Computed values

DFT (r2SCAN) gives YBC in C2/m a number of 4d electrons per yttrium atom in filled states of 1.8, a number of 2p electrons per boron atom in filled states of 2.4, a number of 2p electrons per carbon atom in filled states of 3.3 and an E$_F$-referenced center of mass of the occupied C 2p partial DOS of -3.47 eV. DFT (r2SCAN) gives AgBiIn4S8 in R3m a number of 4d electrons per silver atom in filled states of 9.8, a centre of gravity of the occupied Ag 4d states with respect to the top of the valence band of -2.83 eV, a number of 6s electrons per bismuth atom in filled states of 2.0, a centre of gravity of the occupied Bi 6s states with respect to the top of the valence band of -9.52 eV, a number of 6p electrons per bismuth atom in filled states of 2.1 and a number of 5s electrons per indium atom in filled states of 0.9.